DFT results

Crystal, Space group, System, Method, Remark, E_surf [J m-2], experimental value
wurtzite CdTe, P63mc, "(10-10) surface, 7.9 Å film", DFT-PBEsol, -, 0.24, -
Ga1 Li1 O2, Pna21, "(1 0 0) slab, d_slab = 8.1 Å", DFT-PBEsol, -, 1.36, -
Ag1 In1 Li1 Pd1, F-43m, "(1 1 0) slab, d_slab = 4.5 Å", DFT-PBEsol, -, 1.01, -
Fe2 Ge1 Si1, P21, "(0 0 1) slab, d_slab = 9.2 Å", DFT-PBE, -, 1.79, -
hcp Na, -, "(0001) slab, d_slab = 15.5 Å", SevenNet-0 (machine-learned potential), -, 0.10, "Na (bcc, Im-3m): mean surface energy = 0.273 J/m² (polycrystal, ultrasonic measurement)"
Pt2 Si1, I4/mmm, "(1 0 0) slab, d_slab = 5.9 Å", DFT-PBE, doubtful: it includes the strain energy of another functional's geometry, 1.46, -
HgZnSe2, P3m1, "(11-20) surface, 4.1 Å film", revPBE, doubtful: it includes the strain energy of another functional's geometry, 0.08, -
Ag1 Ge1 Li2, R-3m, "(10-11) slab, d_slab = 7.7 Å", rev-vdW-DF2, doubtful: it includes the strain energy of another functional's geometry, 1.03, -